Calculated properties

LuGeS (#129) | DFT-HSE06 | volume 19.8 Å3/atom